Simulation summary

Al(111)/wz-Al0.67Sc0.33N(0001)/Al(111) heterostructure under short-circuit conditions, 8 cation planes thick, ordered alloy with zigzag chains of the rarer cation, fcc Al strained to fit the film, abrupt single-domain model, polarized from bottom to top, with one N vacancy in the layer of cation plane 2 from the bottom, one per 55 Å², neutral cell | PBEsol with a finer k-mesh on r²SCAN+rVV10 geometries (remark: not checked against measurements; an electrode reconstructed) | vacancy formation energy E_f (N2 reference at 0 K, no correction) 4.07 eV
polar orthorhombic Hf0.5Zr0.5O2(111) thin film (space group Pca2_1) with platinum (111) top and bottom electrodes shorted together, 6 cation planes thick, ordered alloy, fcc Pt strained to fit the film, abrupt single-domain model, polarization counted from cubic fluorite, polarized from bottom to top, with one O vacancy just under cation plane 3 from the bottom (by its place in the cubic fluorite), on a site that is fourfold in the bulk, one per 45 Å², neutral cell | r²SCAN+rVV10 (remark: not checked against measurements; an electrode reconstructed; includes a local reversal of the film's polarization; includes a change in the film far from the defect; includes a slide or shear of the stack; includes the electrode's rearranging) | vacancy formation energy E_f (O2 reference at 0 K, no correction) 3.97 eV
W(110)/wz-AlN(0001)/W(110) heterostructure under short-circuit conditions, 8 cation planes thick, bcc W strained to fit the film, abrupt single-domain model, polarized from bottom to top, with one N vacancy in the layer of cation plane 6 from the bottom, one per 42 Å², neutral cell | RPBE on r²SCAN+rVV10 geometries (remark: not checked against measurements) | vacancy formation energy E_f (N2 reference at 0 K, no correction) 4.57 eV
a shorted capacitor of wurtzite AlN (0001) between MoSi2(110) electrodes, 8 cation planes thick, tetragonal MoSi2 strained to fit the film, abrupt single-domain model, polarized from bottom to top, with one N vacancy in the outermost layer at the bottom interface, one per 75 Å², neutral cell | PBEsol with a finer k-mesh on r²SCAN+rVV10 geometries (remark: not checked against measurements; an electrode reconstructed) | vacancy formation energy E_f (N2 reference at 0 K, no correction) 3.23 eV